DFT results

compound; symmetry; system; theory; remark; result
AuSbS2; C2/m; at 2 GPa; DFT-PBE; -; volume 21 Å³/atom
orthorhombic MgCeLuGe2; Cmmm; -; SevenNet-l3i5 (machine-learned potential); -; volume 23 Å³/atom
trigonal CaAlSiH; P3m1; -; rVV10; -; "shear modulus (Hill average) 38.21 GPa; Young's modulus (Hill average) 92.75 GPa; elastic constant C11 145.4 GPa; elastic constant C12 47.19 GPa; elastic constant C13 22.33 GPa"
tetragonal Sr3AlNbO7; I4mm; +0.5% (001) biaxial strain; DFT-PBE; doubtful: it includes the strain energy of another functional's geometry; energy relative to the unstrained cell -1.624 meV/atom